Calculated properties

GGA-PBE gives gamma-aluminum trihydride(010) surface (film thickness 7.3 Å) (remark: doubtful: it includes the strain energy of another functional's geometry) a surface energy of 0.25 J/m2.
PW91 gives Pb<sub>2</sub>CdS<sub>2</sub>Se(10-10) surface (P-3m1) (film thickness 14.2 Å) (remark: doubtful: it includes the strain energy of another functional's geometry) a surface energy of 0.33 J/m2.
r²SCAN gives rock-salt strontium monotelluride(001) surface (Fm-3m) (film thickness 13.4 Å) a surface energy of 0.33 J/m2.
PET-OMat-S (machine-learned potential) predicts that the (111) surface of NiSi2 (Fm-3m) (18.7 Å film) has a surface energy of 1.11 J/m2.